Computed values

Task: estimate the r²SCAN result for an isolated 2.97 nm thick (111) slab of columbium (Im-3m) (31 monolayers, 300 K, transport along [10-1], projected onto atomic spheres) (remark: a slightly lower magnetic state may exist).
Answer: layer-resolved ballistic conductance fraction (layer 1 from the top) 3.3 %, layer-resolved ballistic conductance fraction (layer 2 from the top) 3.1 %, layer-resolved ballistic conductance fraction (layer 3 from the top) 2.0 %, layer-resolved ballistic conductance fraction (layer 4 from the top) 2.4 %, layer-resolved ballistic conductance fraction (layer 5 from the top) 2.3 % and layer-resolved ballistic conductance fraction (layer 6 from the top) 2.7 %

Task: estimate the RPBE//r2SCAN+rVV10 result for the reaction Zr* + F* + Zn(C2H5)2(g) → Zr(C2H5)* + ZnF(C2H5)(g) at a top Zr atom (originally bonded to 6 F) on (100) surface of β-ZrF4 (periodic surface cell, 1.54 nm² in area) (remark: not checked against measurements).
Answer: ligand uptake energy (negative = exothermic) 1.29 eV

Q: What does HSE give for interstitial O near the a-HfO2/a-InGaZnO4 interface (a-HfO2 side, 3.9 Å from interface 1, nearest neighbors 3 Hf and 1 O (q = +2), 3 Hf (q = -2)) (remark: one site in one model)?
A: The integrated spin density in charge state -1 is 1 Bohr magnetons, the shortest bond length of the O atom, to Hf, charge state -1 is 2.018 Å, the intrinsic atomic orbital (IAO) partial charge of O in charge state -1 is -0.77 e and the largest Hirshfeld-projected spin on any one atom, an O atom, charge state -1 is 0.62 Bohr magnetons.

Task: estimate the r2SCAN+rVV10//rev-vdW-DF2 result for the reaction NiCl* → Ni* + Cl* on Ni-terminated δ-Ni2Si(100) (axes b < a < c) (remark: this method puts whole depositions too far uphill).
Answer: ΔE of reaction with adsorbates at infinite separation 0.23 eV